Simulation summary

Calculations on alpha-Ti in P63/mmc (+1% uniaxial strain along [11-20]) with MACE-MPA-0 (machine-learned potential) yield a wavenumber of the lowest-lying optical phonon at the Brillouin zone centre (negative if imaginary) of 108.5 cm⁻¹.
Calculations on InAl2P2N in Imm2, #44 with r2SCAN yield a calculated min. direct gap of 1.336 eV.
With vdW-DF2, we obtain for Rb2NaInI4 in P2/m, #10 a ΔEf of -1.5 eV/atom.
Calculations on BaSr3Br4I4 in I4mm, #107 with PET-OMat-S (machine-learned potential) yield an atomic volume of 37 Å³/atom.